DFT results

We ran DFT (r2SCAN) on interstitial hydrogen in amorphous indium gallium zinc oxide (In:Ga:Zn = 4:2:3) (charge -1, with H bonded to In at 2.00 Å, In at 2.01 Å, In at 2.32 Å, and 2.64 Å from the nearest O) (remark: a learned potential made the glass; this method's wavenumbers just missed their lab check) and found that its harmonic ν_max of H is 1262 cm⁻¹ and its QTAIM charge of H is -0.50 e. We ran scalar-relativistic LDA on an isolated pair of neutral F and S atoms (lowest electronic state found, relative to the separate atoms) (remark: not checked against measurements) and found that its two-body interaction energy at 0.8 Å separation is 69.39 eV, its two-body interaction energy at 0.9 Å separation is 35.74 eV, its two-body interaction energy at 1 Å separation is 16.94 eV, its two-body interaction energy at 1.1 Å separation is 6.416 eV, its two-body interaction energy at 1.2 Å separation is 0.560 eV and its two-body interaction energy at 1.3 Å separation is -2.618 eV. We ran LAK on r²SCAN geometries on an O atom (bonded to 3 In and 1 Ga at 1.83 to 2.23 Å) in amorphous In-Ga-Zn oxide (In:Ga:Zn = 3:1:2) (defect-free, quenched sample 3) (remark: such values missed their lab check; a learned potential made the glass) and found that its nuclear quadrupole coupling constant C_Q of ¹⁷O is 2.08 MHz. We ran DFT (r2SCAN) on a single Sr atom inserted into an amorphous SiCN:H network with 39 at.% H (charge 0, mean over cells) (remark: the glass is a bond-switching model) and found that its q_Bader(Sr) at the migration saddle is 1.59 e, its total spin moment at the transition state (TS) of the hop is 0 μB, its distance between Sr and the closest neighboring atom in the activated state of migration is 2.20 Å and its saddle-point strain energy of the amorphous network during migration is 5.42 eV.